DFT results

sublimation 1/2 Li2(hmds)2(C4H10O)2(s) → LiC10H28NOSi2(g) (C4H10O has SMILES CCOCC), molecular solid, space group: P-4n2, formula units per primitive cell: 2 by PBE0-D4//rev-vdW-DF2 (remark: the same calculation in rev-vdW-DF2 missed its lab check on differences between like compounds) => sublimation enthalpy at 298 K 141.2 kJ/mol
solid Hf(C6H10NO2)2(OtBu)2 (C6H10NO2 has SMILES CC([O-])=CC(=O)N(C)C), molecular solid, space group: C2/c, formula units per primitive cell: 2, packing: hypothetical, from the Ti analog by rev-vdW-DF2 (remark: this method missed its lab check on differences between like compounds; this functional's sublimation energies depend on the pseudopotentials) => sublimation enthalpy at 298 K 153.3 kJ/mol
solid Ga(CH2SiMe3)3 (CH2SiMe3 has SMILES C[Si](C)(C)[CH2-]), molecular solid, space group: P-1, formula units per primitive cell: 2, packing: hypothetical, from the In analog by rev-vdW-DF2 (remark: this method missed its lab check on differences between like compounds; this functional's sublimation energies depend on the pseudopotentials) => sublimation enthalpy at 298 K 104.1 kJ/mol
sublimation Al2(NMe2)4(Me)2(s) → Al2(NMe2)4(Me)2(g), hypothetical molecular solid isotypic with the gallium analogue, ordered approximant of a disordered crystal, P21/c, Z(primitive) = 4 by r2SCAN+rVV10//rev-vdW-DF2 (remark: the same calculation in rev-vdW-DF2 missed its lab check on differences between like compounds) => sublimation enthalpy at 298 K 107.0 kJ/mol
solid Li2(diglyme)(hfac)2(H2O), molecular crystal, P-1, Z = 2 (primitive cell), ordered model of the disordered structure by rev-vdW-DF2 (remark: this method missed its lab check on differences between like compounds; this functional's sublimation energies depend on the pseudopotentials) => sublimation enthalpy at 298 K 168.6 kJ/mol
sublimation 1/3 Sn3(Me)6S3(s) → SnC2H6S(g), molecular P43212 phase with a 4-formula-unit primitive cell by PBE0-D4//rev-vdW-DF2 (remark: the same calculation in rev-vdW-DF2 missed its lab check on differences between like compounds) => sublimation enthalpy at 298 K 220.3 kJ/mol
sublimation Ag2(C10H19N2)2(s) → Ag2(C10H19N2)2(g) (C10H19N2 has SMILES CC(C)(C)N=C1CCC(C)(C)[N-]1), molecular solid, space group: P21/c, formula units per primitive cell: 2 by PBE0-D4//rev-vdW-DF2 (remark: the same calculation in rev-vdW-DF2 missed its lab check on differences between like compounds) => sublimation enthalpy at 298 K 138.9 kJ/mol
solid Pd(C8H5F3NO)2 (C8H5F3NO has SMILES [O-]C(=Cc1ccccn1)C(F)(F)F), molecular crystal, space group P-1, 2 formula units per primitive cell by r2SCAN-D4//rev-vdW-DF2 (remark: the same calculation in rev-vdW-DF2 missed its lab check on differences between like compounds) => sublimation enthalpy at 298 K 143.3 kJ/mol